{"compound": "bare RuAl(110)", "system": "Al atom (bonded to 3 Cl, and to 2 Ru and Al of the surface) of intact adsorbed AlCl3, coverage 1.00 per nm²", "method": "PBEsol ΔSCF on r²SCAN+rVV10 geometries", "remark": "its lab check passed, but had no case like this; at best metastable, as a reacted form is lower", "Al 2p3/2 CLS relative to the substrate component [eV]": 2.12}
{"compound": "bare alpha-Al2O3 (0001)", "system": "surface Al atom (bonded to 5 O; 1.5 Å below the adsorbate-free surface's top heavy atom) beside reacted SiMe3(OMe) (split into C3H9OSi (on Al and O) and CH3 (on Al)), coverage 0.73 per nm²", "method": "r²SCAN ΔSCF on r²SCAN+rVV10 geometries", "remark": "its lab check passed, but had no case like this; other products may be lower", "Al 2p3/2 CLS relative to the substrate component [eV]": 0.22, "Al 2p3/2 CLS in the initial-state approximation, relative to the substrate peak [eV]": 0.10, "Al 2p3/2 core-level shift from the substrate line (final-state part only) [eV]": 0.12}
{"compound": "bare, unpassivated (110) NiAl", "system": "Al atom (bonded to O and 2 C, and to Ni of the surface) of intact adsorbed AlMe2(OiPr), coverage 1.08 per nm²", "method": "PBEsol ΔSCF on r²SCAN+rVV10 geometries", "remark": "its lab check passed, but had no case like this", "Al 2p3/2 CLS relative to the substrate component [eV]": -0.02}
{"compound": "bare AlN(10-10)", "system": "Al atom (in CH3AlCl; bonded to C and Cl, and to 2 N and Al of the surface) of reacted AlMe2Cl (split into CH3AlCl (on Al and N) and CH3 (on Al)), coverage 1.08 per nm²", "method": "HSE06 ΔSCF on r²SCAN+rVV10 geometries", "remark": "its lab check passed, but had no case like this; other products may be lower", "Al 2p3/2 CLS relative to the substrate component [eV]": 1.39}
{"compound": "α-cristobalite SiO2(101) slab with 4.9 Si-bound CH3 per nm² of surface", "system": "Al atom (bonded to 2 C and Cl, and to O of the surface) of intact adsorbed AlMe2Cl, coverage 0.61 per nm²", "method": "r²SCAN ΔSCF on r²SCAN+rVV10 geometries", "remark": "not checked against measurements", "Al 2p3/2 XPS chemical shift vs. gas-phase Al(CH3)2Cl (its Al bonded to 2 C and Cl) [eV]": -2.01, "initial-state part of the Al 2p3/2 shift (relative to Al bonded to 2 C and Cl in gaseous AlMe2Cl) [eV]": -1.04, "final-state (screening) part of the Al 2p3/2 shift (relative to Al bonded to 2 C and Cl in gaseous AlMe2Cl) [eV]": -0.97}